Q: What does mBJ give for K₂NiSb₂ (Cmcm)?
A: The calculated minimum direct gap minus fundamental gap with the modified Becke–Johnson potential is 0.00 eV.

Q: What does mBJ give for Li₃ZnInSi₂ (Pmm2)?
A: The calculated minimum direct gap minus fundamental gap with the modified Becke–Johnson potential is 0.25 eV.